r2SCAN on r2SCAN+rVV10 geometries predicts that a surface Ti atom (bonded to 2 F and 4 O, and to O of the adsorbate; 1.5 Å below the adsorbate-free surface's top heavy atom) beside intact adsorbed HCOOH on anatase TiO₂(101) fluorinated to 5.2 terminal and 5.2 bridging F per nm² (coverage 0.86 per nm²) has an atoms-in-molecules (AIM) charge on Ti in the ground state of 2.39 e and a Bader charge on core-ionised Ti, counting the hole's positive charge of 2.19 e.